ordered Mg0.75Hg0.25(2 2 1) slab (Pm-3m) by r2SCAN → workfunction 3.84 eV
ordered FeSe1.5S0.5(0 1 2) slab (Pmn21), spin polarization neglected by r2SCAN+rVV10 (remark: may be polar) → γ_surf 1.35 J m⁻²